{"formula": "cleavage of the Si–N bond of the silicon nitride cluster model Si(NH₂)₃-N(SiH₃)₂ by HF in aqueous solution", "case": "3 added explicit waters, c(etchant) = 1 mol/L, along the associative path", "xc": "PBE0-D3(BJ)/SMD//B3LYP-D4", "remark": "this method missed its lab check; in ωB97M-V/SMD it lies below a neighboring minimum, so is no barrier from that side", "free-energy difference at 25 °C (fifth transition state, with Si–N cleavage, minus separated reactants) [kJ/mol]": 13.8}
{"formula": "wet-etch step in which HF in water breaks the Ge-O bond of the GeO₂ cluster model Ge(OH)F₂-OGe(OH)₃", "case": "3 added explicit waters, c(etchant) = 1 mol/L, along the associative path", "xc": "ωB97M-V/SMD//B3LYP-D4", "remark": "this method missed its lab check", "free-energy difference at 25 °C (fifth transition state, with Ge–O cleavage, minus separated reactants) [kJ/mol]": 12.3, "ΔG of the product complex vs. separated reactants (25 °C) [kJ/mol]": -13.3}
{"formula": "reaction of H₃PO₄ with GeF₃–OSiH₃ (model compound for oxidized SiGe) that cleaves the Ge–O linkage in aqueous solution", "case": "3 added explicit waters, c(etchant) = 1 mol/L, along the associative path", "xc": "PBE0-D3(BJ)/SMD//B3LYP-D4", "remark": "this method missed its lab check", "free-energy difference at 25 °C (fifth transition state, with Ge–O cleavage, minus separated reactants) [kJ/mol]": 3.4, "ΔG of the product complex vs. separated reactants (25 °C) [kJ/mol]": -19.3}
{"formula": "reaction of Si(NH₂)₂F-NHSiH₃ (SiN cluster model) with liquid water to break the Si-N bond", "case": "3 additional explicit water molecules, pure water, associative mechanism", "xc": "LC-ωPBE-D3(BJ)/SMD//B3LYP-D4", "remark": "this method missed its lab check; the vibrations don't confirm a saddle", "free-energy difference at 25 °C (fifth transition state, with Si–N cleavage, minus separated reactants) [kJ/mol]": 22.1}
{"formula": "the aqueous oxidation of the Ge-Ge bond of GeF3-GeH3 (a cluster model of germanium) by HO2⁻", "case": "3 further explicit waters, etchant at 1 mol/L, multistep oxidation", "xc": "LC-ωPBE-D3(BJ)/SMD//B3LYP-D4", "remark": "this method missed its lab check; the vibrations don't confirm a saddle", "Gibbs energy of the fifth transition state relative to the separated reactants (Ge-O forms and Ge-O breaks, 25 °C) [kJ/mol]": 28.3}
{"formula": "aqueous cleavage of the Si-N bond of Si(NH2)2F-NHSiH3 (a cluster model of silicon nitride) by H2O2 (keeping its O-O bond)", "case": "3 added explicit waters, c(etchant) = 1 mol/L, along the associative path", "xc": "ωB97M-V/SMD//B3LYP-D4", "remark": "this method missed its lab check", "Gibbs energy of the fifth transition state relative to the separated reactants (Si-O forms, 25 °C) [kJ/mol]": 31.4, "G(fifth intermediate, adduct) − G(separated reactants) at 25 °C [kJ/mol]": -33.3, "G(Int6, adduct) − G(separated reactants) at 25 °C [kJ/mol]": -6.8, "Gibbs energy of the seventh transition state relative to the separated reactants (H transfer, 25 °C) [kJ/mol]": 8.2, "G(Int7, adduct) − G(separated reactants) at 25 °C [kJ/mol]": -6.4, "Gibbs energy of the eighth transition state relative to the separated reactants (Si-N breaks, 25 °C) [kJ/mol]": 9.1}
{"formula": "aqueous Si–N cleavage of the Si(NH₂)₃-NHSiH₃ cluster model of SiN_x with water as the reactant and H₃PO₄ as the promoter", "case": "3 added explicit waters, c(etchant) = 1 mol/L, along the associative path", "xc": "ωB97M-V/SMD//B3LYP-D4", "remark": "this method missed its lab check", "G(TS5) − G(separated reactants) for H transfer at 25 °C [kJ/mol]": -27.0, "G(fifth intermediate, adduct) − G(separated reactants) at 25 °C [kJ/mol]": -42.1, "Gibbs free energy of TS6 (Si-N bond cleavage) relative to the separated reactants at 25 °C [kJ/mol]": -15.8, "ΔG of the product complex vs. separated reactants (25 °C) [kJ/mol]": -118.5}
{"formula": "Si–N bond cleavage by aqueous NH₂O⁻ in the silicon nitride cluster model Si(NH₂)₂F-NHSiH₃", "case": "3 added explicit waters, c(etchant) = 1 mol/L, along the associative path", "xc": "PBE0-D3(BJ)/SMD//B3LYP-D4", "remark": "this method missed its lab check; in ωB97M-V/SMD it lies below a neighboring minimum, so is no barrier from that side; the vibrations don't confirm a saddle", "free-energy difference at 25 °C (fifth transition state, with Si–N cleavage, minus separated reactants) [kJ/mol]": 38.9}